DFT results

## Heusler FeCo₂In, uniaxial strain ∥ [111]: -1%
PBE results
net magnetic moment: 1.28 μB per atom